PBE gives the HfN₃WZr (0 1 0) surface in Imm2 (4.5 Å film) a density of states within about 0.2 eV of the Fermi level of 0.310 states/eV per atom.
PBEsol predicts that the LiNiOS (112̄0) surface in P3m1 (4.5 Å film) has a density of states within about 0.2 eV of the Fermi level of 0.671 states/eV per atom.